DFT results

Task: estimate the r²SCAN ΔSCF on r²SCAN+rVV10 geometries result for a surface Mo atom (bonded to 10 Mo, and to 2 C of the adsorbate; 0.2 Å above the adsorbate-free surface's top heavy atom; one of 2 alike) beside intact adsorbed Cr(CO)6 on bare Mo(110) surface (coverage = 0.89/nm2) (remark: its lab check passed, but had no case like this).
Answer: EB(Mo 3d5/2) (EF = 0, calibrated to one experimental line) 227.89 eV, Mo 3d5/2 chemical shift referenced to the substrate's own Mo 3d5/2 line 0.00 eV, Mo 3d5/2 initial-state shift vs. the substrate line 0.17 eV and relaxation contribution to the Mo 3d5/2 chemical shift with respect to the substrate peak -0.17 eV